{"formula": "chalcopyrite ZnSiAs2", "xc": "DD-RSH-CAM", "computed smallest direct gap [eV]": 1.784, "experimental value": "smallest direct gap 2.12 eV (chalcopyrite, 300 K, A transition, pseudodirect material)"}
{"formula": "orthorhombic Ag2CdPbS2Se2", "sg": "No. 42", "xc": "SevenNet-l3i5 (machine-learned potential)", "volume [Å³/atom]": 28}
{"formula": "tetragonal ordered MgS0.5Te0.5", "sg": "No. 122", "xc": "GGA-PBEsol", "computed band gap [eV]": 2.4}
{"formula": "Ga2S2Se", "sg": "Imm2", "xc": "MACE-MPA-0+D3(BJ) (machine-learned potential)", "volume [Å³/atom]": 23}
{"formula": "trigonal W2Cu", "sg": "No. 164", "xc": "HSE", "remark": "without LO-TO splitting", "highest zone-center phonon [cm-1]": 200}
{"formula": "rhombohedral In2S3", "sg": "No. 148", "xc": "r²SCAN", "density [g/cm³]": 4.681, "mean distance to the nearest neighbour [Å]": 2.588, "lattice constant a [Å]": 6.561, "lattice constant c [Å]": 18.60, "mean distance from the In site to its 6 nearest neighbours [Å]": 2.639, "experimental value": "In2S3 (β, I41/amd): density 4.63 g/cm³ (300 K)"}
{"formula": "tetragonal Cs3AuBr2", "sg": "No. 139", "xc": "WC", "electron effective mass [m_e]": 0.51}
{"formula": "monoclinic Zr6Al2GaC3", "sg": "No. 12", "case": "-2% biaxial strain in the (001) plane", "xc": "r²SCAN+SOC", "volume [Å³/atom]": 17}
{"formula": "Be4ZnS5", "sg": "R3m", "xc": "r²SCAN", "computed band gap [eV]": 2.9}
{"formula": "rhombohedral CuSnBiTe", "sg": "No. 160", "xc": "r²SCAN", "lowest optical phonon at the zone centre (negative if imaginary) [cm⁻¹]": 29.91}
{"formula": "monoclinic ordered LaSn0.25Ge0.75", "sg": "No. 8", "case": "-2% biaxial strain in the (010) plane", "xc": "WC", "density of states within about 0.2 eV of the Fermi level [states/eV per atom]": 0.910}
{"formula": "orthorhombic ordered W1.5Mo0.5Rh", "sg": "No. 42", "xc": "BEEF-vdW", "volume [Å³/atom]": 16}